bare, unpassivated amorphous Al<sub>2</sub>O<sub>3</sub>, surface Al atom (bonded to 3 O, and to S of the adsorbate; level with the adsorbate-free surface's top heavy atom) beside reacted EtSH (split into C2H5S (on Al) and H (on O)), surface concentration Γ = 0.90 nm⁻² / HSE06 ΔSCF on r2SCAN+rVV10 geometries (remark: its lab check passed, but had no case like this; one small patch, and a learned potential made the glass; other products may be lower) / core-level Al 2p3/2 binding-energy shift (relative to the substrate's own line): -0.67 eV
bare AlN(10-10), surface Al atom (bonded to 3 N, and to F of the adsorbate; 0.8 Å below the adsorbate-free surface's top heavy atom; one of 3 alike) beside reacted F2 (split into 2 × F (on Al)), coverage 1.08 per nm² / r2SCAN ΔSCF on r2SCAN+rVV10 geometries (remark: its lab check passed, but had no case like this; other products may be lower) / core-level Al 2p3/2 binding-energy shift (relative to the substrate's own line): 0.63 eV / initial-state part of the Al 2p3/2 shift (relative to the substrate's own line): 0.29 eV / final-state (screening) part of the Al 2p3/2 shift (relative to the substrate's own line): 0.34 eV
clean Rh(111) surface, Al atom (bonded to 3 N, and to 3 Rh of the surface) of intact adsorbed Al(NMe2)3, surface concentration Γ = 1.01 nm⁻² / PBEsol ΔSCF on r2SCAN+rVV10 geometries (remark: not checked against measurements) / core-level Al 2p3/2 binding-energy shift (relative to Al bonded to 3 N in gaseous Al(NMe2)3, after adding the adsorbate-free surface's work function): -0.03 eV
bare monoclinic HfO2(-111), Al atom (bonded to 3 C, and to O of the surface) of intact adsorbed AlMe3, coverage 0.76 per nm² / PBEsol ΔSCF on r2SCAN+rVV10 geometries (remark: not checked against measurements) / core-level Al 2p3/2 binding-energy shift (relative to Al bonded to 3 C in gaseous AlMe3): -1.89 eV
(-111)-oriented monoclinic ZrO<sub>2</sub> after surface hydroxylation (4.5 × 10¹⁴ OH/cm² in bridging sites), Al atom (bonded to 3 Cl, and to 2 O of the surface) of intact adsorbed AlCl3, surface concentration Γ = 0.75 nm⁻² / PBEsol ΔSCF on r2SCAN+rVV10 geometries (remark: not checked against measurements; a bond of the surface opens) / core-level Al 2p3/2 binding-energy shift (relative to Al bonded to 3 Cl in gaseous AlCl3): -3.38 eV
hydroxylated hexagonal (wurtzite) ZnO(10-10) with terminal OH at 3.0, bridging OH at 3.0 and H<sub>2</sub>O at 3.0 per nm², Al atom (in AlCl2; bonded to 2 Cl, and to 2 O of the surface) of the adsorbed product of the step O-H* + AlCl3 → O-AlCl2* + HCl, surface concentration Γ = 0.75 nm⁻² / PBEsol ΔSCF on r2SCAN+rVV10 geometries (remark: not checked against measurements; the product may have lower forms) / core-level Al 2p3/2 binding-energy shift (relative to Al bonded to 3 Cl in gaseous AlCl3): -3.47 eV
bare Pt(111), Al atom (in C2H5Al; bonded to C, and to 3 Pt of the surface) of reacted AlEt3 (split into C2H5Al (on Pt) and 2 × C2H5 (on Pt)), coverage 0.94 per nm² / r2SCAN ΔSCF on r2SCAN+rVV10 geometries (remark: not checked against measurements; other products may be lower) / core-level Al 2p3/2 binding-energy shift (relative to Al bonded to 3 C in gaseous AlEt3, after adding the adsorbate-free surface's work function): -0.84 eV / initial-state part of the Al 2p3/2 shift (relative to Al bonded to 3 C in gaseous AlEt3, after adding the adsorbate-free surface's work function): 2.16 eV / final-state (screening) part of the Al 2p3/2 shift (relative to Al bonded to 3 C in gaseous AlEt3, after adding the adsorbate-free surface's work function): -3.00 eV
bare NiAl(110), surface Al atom (bonded to 6 Ni and 2 Al, and to O of the adsorbate; 0.2 Å above the adsorbate-free surface's top heavy atom) beside intact adsorbed WOCl4, coverage 1.08 per nm² / r2SCAN ΔSCF on r2SCAN+rVV10 geometries (remark: its lab check passed, but had no case like this; partly dissociated, with a bond stretched by over 18%) / core-level Al 2p3/2 binding-energy shift (relative to the substrate's own line): 0.48 eV / initial-state part of the Al 2p3/2 shift (relative to the substrate's own line): 0.48 eV / final-state (screening) part of the Al 2p3/2 shift (relative to the substrate's own line): 0.00 eV
amorphous SiO<sub>2</sub> with a surface fluorine density of 4.1 nm⁻², Al atom (bonded to 3 Cl, and to O of the surface) of intact adsorbed AlCl3, surface concentration Γ = 0.69 nm⁻² / r2SCAN ΔSCF on r2SCAN+rVV10 geometries (remark: not checked against measurements; one small patch, and a learned potential made the glass; the surface is metastable, as it has a lower form) / core-level Al 2p3/2 binding-energy shift (relative to Al bonded to 3 Cl in gaseous AlCl3): -1.63 eV / initial-state part of the Al 2p3/2 shift (relative to Al bonded to 3 Cl in gaseous AlCl3): -0.94 eV / final-state (screening) part of the Al 2p3/2 shift (relative to Al bonded to 3 Cl in gaseous AlCl3): -0.69 eV
GaAs (110) face with all top gallium sites singly occupied by OH and all top arsenic sites singly occupied by hydrogen, Al atom (in C2H6Al; bonded to 2 C, and to 2 O of the surface) of the adsorbed product of the step O-H* + AlMe3 → O-AlMe2* + CH4, surface concentration Γ = 0.74 nm⁻² / HSE06 ΔSCF on r2SCAN+rVV10 geometries (remark: not checked against measurements; the surface is metastable, as it has a lower form; the product may have lower forms) / core-level Al 2p3/2 binding-energy shift (relative to Al bonded to 3 C in gaseous AlMe3): -2.22 eV
clean W(110) surface, Al atom (bonded to O and 2 C, and to 2 W of the surface) of intact adsorbed AlMe2(OiPr), surface concentration Γ = 0.88 nm⁻² / PBEsol ΔSCF on r2SCAN+rVV10 geometries (remark: not checked against measurements; at best metastable, as a reacted form is lower) / core-level Al 2p3/2 binding-energy shift (relative to Al bonded to O and 2 C in gaseous AlMe2(OiPr), after adding the adsorbate-free surface's work function): -1.75 eV
Cl-terminated Si<sub>0.5</sub>Ge<sub>0.5</sub>(100)-(2×1) (one Cl per dimer atom), Al atom (in C4H10Al; bonded to 2 C, and to Cl of the surface) of reacted AlEt3 (split into C4H10AlCl (with Cl from the slab, with no bond to the surface) and C2H5 (on Si)), surface concentration Γ = 0.82 nm⁻² / r2SCAN ΔSCF on r2SCAN+rVV10 geometries (remark: not checked against measurements; one random arrangement of the alloy; other products may be lower) / core-level Al 2p3/2 binding-energy shift (relative to Al bonded to 3 C in gaseous AlEt3): -0.41 eV / initial-state part of the Al 2p3/2 shift (relative to Al bonded to 3 C in gaseous AlEt3): 0.92 eV / final-state (screening) part of the Al 2p3/2 shift (relative to Al bonded to 3 C in gaseous AlEt3): -1.33 eV